First-principles data

formula	symmetry	system	theory	work function [eV]
Fe₂CoPd	P4/mmm	(110) surface, thickness t = 7.8 Å	r2SCAN	4.62
RhNiAl₂	P4/mmm	(110) surface, thickness t = 8.4 Å	PBEsol	4.86
WMoSi₄	Cmme	(110) surface, thickness t = 3.9 Å	r2SCAN	5.04
Nb₃WSi₈	Immm	(010) surface, thickness t = 12.2 Å	PBE	4.26
Pd₂InSb	Pmn2₁	(100) surface, thickness t = 5.9 Å	r2SCAN	4.56
ZrNi	-	(010) film, approximately 10 Å thick, with Ti on the outermost Zr sites	PBE	3.99
rubidium graphite	P6/mmm	(101̄0) surface, thickness t = 12.8 Å	LDA	3.29
Ga₃SbS₄	I4/mmm	(100) surface, thickness t = 8.1 Å	PBEsol	4.25